First-principles data

surface-fluorinated beta-Ga<sub>2</sub>O<sub>3</sub>(010) with a rearranged structure and terminal and bridging F, after adsorption of 1.5 × 10¹⁴ HF molecules/cm², reaction HF(g) → HF(surface, split or whole), 1.37 nm² cell | r²SCAN+rVV10 (remark: not checked against measurements; a rebuilt layer, which a real surface needn't reach) | mean reaction energy (from zero up to this coverage): -1.08 eV | mean reaction energy (from 0.7 per nm² up to this coverage): -1.08 eV
AlN(10-10), with one OH on each top Al and one H on each top N, after adsorbing 6.5 HF per nm², reaction HF(g) → HF(surface, split or whole), 0.93 nm² cell | RPBE//r²SCAN+rVV10 (remark: not checked against measurements; a rebuilt layer, which a real surface needn't reach; the starting surface has a lower form) | mean reaction energy (from zero up to this coverage): -1.76 eV | mean reaction energy (from 4.3 per nm² up to this coverage): -1.49 eV
initially unpassivated ruthenium (10-10) surface with oxygen adsorbed to an areal density of 13.1 atoms/nm², reaction H2O(g) → O(surface) + H2(g), 0.92 nm² cell | rev-vdW-DF2//r²SCAN+rVV10 (remark: r2SCAN+rVV10 missed its lab check; r2SCAN+rVV10's magnetism here may be an artefact) | mean reaction energy (from zero up to this coverage): 0.03 eV
OH-terminated a-Al<sub>2</sub>O<sub>3</sub> (rearranged) after substitution of F for 3.6 OH per nm², reaction OH(surface) + HF(g) → F(surface) + H2O(g), 1.11 nm² cell | r²SCAN+rVV10 (remark: not checked against measurements; a rebuilt layer, which a real surface needn't reach; one patch of a glass that a learned potential made) | mean reaction energy (from zero up to this coverage): -0.53 eV | mean reaction energy (from 1.8 per nm² up to this coverage): -0.55 eV
initially unpassivated molybdenum (110) surface with fluorine adsorbed to an areal density of 7.2 atoms/nm², reaction 1/2 F2(g) → F(surface), 0.84 nm² cell | RPBE//r²SCAN+rVV10 (remark: r2SCAN+rVV10 missed its lab check) | mean reaction energy (from zero up to this coverage): -3.69 eV | mean reaction energy (from 4.8 per nm² up to this coverage): -3.72 eV
Si<sub>0.5</sub>Ge<sub>0.5</sub>(100)-(2×1) with one H per dimer atom, at an adsorbed HF amount of 3.3 nm⁻², reaction HF(g) → HF(surface, split or whole), 1.23 nm² cell | RPBE//r²SCAN+rVV10 (remark: r2SCAN+rVV10 missed its lab check on metals; a rebuilt layer, which a real surface needn't reach; one random arrangement of the alloy) | mean reaction energy (from zero up to this coverage): -0.83 eV | mean reaction energy (from 2.4 per nm² up to this coverage): -0.32 eV
β-Si<sub>3</sub>N<sub>4</sub>(10-10) after 0.8 exchange reactions per nm² on the bare surface, each replacing 2 N with 3 O, reaction 2 N(surface) + 3 H2O(g) → 3 O(surface) + 2 NH3(g), 1.32 nm² cell | RPBE//r²SCAN+rVV10 (remark: not checked against measurements; a rebuilt layer, which a real surface needn't reach) | mean reaction energy (from zero up to this coverage): -6.52 eV
initially unpassivated copper (111) surface with hydrogen adsorbed to an areal density of 27.3 atoms/nm², reaction H(g) → H(surface), 0.66 nm² cell | r²SCAN+rVV10 (remark: this method missed its lab check; a rebuilt layer, which a real surface needn't reach) | mean reaction energy (from zero up to this coverage): -2.37 eV
initially bare TiN(111), ending in Ti, after replacing 1.1 N per nm² by 3 Cl each, reaction N(surface) + 3/2 Cl2(g) → 3 Cl(surface) + 1/2 N2(g), 0.93 nm² cell | rev-vdW-DF2//r²SCAN+rVV10 (remark: not checked against measurements; its electronic state is in doubt) | mean reaction energy (from zero up to this coverage): -7.90 eV
initially bare MgO(100), after adsorbing 11.4 HCl per nm², reaction HCl(g) → HCl(surface, split or whole), 1.41 nm² cell | rev-vdW-DF2//r²SCAN+rVV10 (remark: not checked against measurements; a rebuilt layer, which a real surface needn't reach) | mean reaction energy (from zero up to this coverage): -1.08 eV | mean reaction energy (from 8.5 per nm² up to this coverage): -0.89 eV
initially unpassivated platinum (111) surface with oxygen adsorbed to an areal density of 5.0 atoms/nm², reaction 1/2 O2(g) → O(surface), 0.80 nm² cell | rev-vdW-DF2//r²SCAN+rVV10 (remark: r2SCAN+rVV10 missed its lab check; r2SCAN+rVV10's magnetism here may be an artefact) | mean reaction energy (from zero up to this coverage): -1.13 eV | mean reaction energy (from 3.7 per nm² up to this coverage): -0.67 eV
surface of amorphous InGaZnO<sub>4</sub>, initially clean, on which O atoms at an areal density of 3.4 nm⁻² have each been replaced with 2 Cl, reaction O(surface) + 2 HCl(g) → 2 Cl(surface) + H2O(g), 1.16 nm² cell | rev-vdW-DF2//r²SCAN+rVV10 (remark: not checked against measurements; a rebuilt layer, which a real surface needn't reach; one patch of a glass that a learned potential made) | mean reaction energy (from zero up to this coverage): -2.28 eV | mean reaction energy (from 1.7 per nm² up to this coverage): -2.02 eV
GaN(0001), with OH on three in four of the top Ga atoms and H2O on the rest, after replacing 2.9 OH per nm² by F, reaction OH(surface) + HF(g) → F(surface) + H2O(g), 1.05 nm² cell | HSE06//r²SCAN+rVV10 (remark: not checked against measurements; the polar slab has an unscreened field; the starting surface has a lower form) | mean reaction energy (from zero up to this coverage): -0.37 eV | mean reaction energy (from 1.0 per nm² up to this coverage): -0.34 eV
initially unpassivated aluminum (110) surface with hydrogen adsorbed to an areal density of 4.4 atoms/nm², reaction H(g) → H(surface), 0.90 nm² cell | RPBE//r²SCAN+rVV10 (remark: r2SCAN+rVV10 missed its lab check; a rebuilt layer, which a real surface needn't reach) | mean reaction energy (from zero up to this coverage): -2.17 eV
F-covered InP(110) at a coverage of 1.4 F atoms/nm², starting from the clean surface, reaction HF(g) → F(surface) + 1/2 H2(g), 1.47 nm² cell | rev-vdW-DF2//r²SCAN+rVV10 (remark: r2SCAN+rVV10 missed its lab check on metals) | mean reaction energy (from zero up to this coverage): -0.28 eV
F-covered NiAl(110) at a coverage of 4.3 F atoms/nm², starting from the clean surface, reaction 1/2 F2(g) → F(surface), 0.92 nm² cell | rev-vdW-DF2//r²SCAN+rVV10 (remark: r2SCAN+rVV10 missed its lab check; a rebuilt layer, which a real surface needn't reach) | mean reaction energy (from zero up to this coverage): -3.94 eV | mean reaction energy (from 1.1 per nm² up to this coverage): -4.03 eV
initially unpassivated iridium (111) surface with nitrogen adsorbed to an areal density of 7.9 atoms/nm², reaction N(g) → N(surface), 0.76 nm² cell | rev-vdW-DF2//r²SCAN+rVV10 (remark: r2SCAN+rVV10 missed its lab check) | mean reaction energy (from zero up to this coverage): -4.98 eV
one-OH-one-H-per-dimer Si(100)-(2×1) with all OH on the same side of the row, after 1.7 nm⁻² of the OH is displaced by F, reaction OH(surface) + HF(g) → F(surface) + H2O(g), 1.18 nm² cell | r²SCAN+rVV10 (remark: this method missed its lab check on metals) | mean reaction energy (from zero up to this coverage): -0.36 eV | mean reaction energy (from 0.8 per nm² up to this coverage): -0.38 eV
initially unpassivated tungsten (110) surface with oxygen adsorbed to an areal density of 21.2 atoms/nm², reaction O(g) → O(surface), 0.85 nm² cell | RPBE//r²SCAN+rVV10 (remark: r2SCAN+rVV10 missed its lab check; a rebuilt layer, which a real surface needn't reach; this coverage is unstable against its neighbours, or a lower structure was missed) | mean reaction energy (from zero up to this coverage): -5.90 eV
rearranged, fluorinated (-111) surface of monoclinic HfO<sub>2</sub> with fluorine on it, after exchange of 0.8 oxygen atoms per square nanometer for 2 F each, reaction O(surface) + 2 HF(g) → 2 F(surface) + H2O(g), 1.31 nm² cell | HSE06//r²SCAN+rVV10 (remark: not checked against measurements; a rebuilt layer, which a real surface needn't reach) | mean reaction energy (from zero up to this coverage): -1.19 eV
initially bare wurtzite ZnO(10-10) after substituting 2 Cl for each of 6.0 O per nm², reaction O(surface) + Cl2(g) → 2 Cl(surface) + 1/2 O2(g), 1.34 nm² cell | rev-vdW-DF2//r²SCAN+rVV10 (remark: not checked against measurements) | mean reaction energy (from zero up to this coverage): -1.41 eV
initially unpassivated nickel (111) surface with hydrogen adsorbed to an areal density of 9.6 atoms/nm², reaction H(g) → H(surface), 0.62 nm² cell | r²SCAN+rVV10 (remark: this method missed its lab check; its electronic state is in doubt) | mean reaction energy (from zero up to this coverage): -2.92 eV
initially bare RuAl(110), after adsorbing 1.0 N per nm², reaction NH3(g) → N(surface) + 3/2 H2(g), 1.00 nm² cell | rev-vdW-DF2//r²SCAN+rVV10 (remark: r2SCAN+rVV10 missed its lab check; r2SCAN+rVV10's magnetism here may be an artefact) | mean reaction energy (from zero up to this coverage): -0.02 eV
4H-SiC(0001), with one H on each top Si atom, after adsorbing 2.0 HF per nm², reaction HF(g) → HF(surface, split or whole), 0.98 nm² cell | HSE06//r²SCAN+rVV10 (remark: r2SCAN+rVV10 missed its lab check on metals; a rebuilt layer, which a real surface needn't reach; on the hexagonally stacked one of this polytype's two terraces) | mean reaction energy (from zero up to this coverage): -0.77 eV | mean reaction energy (from 1.0 per nm² up to this coverage): -1.78 eV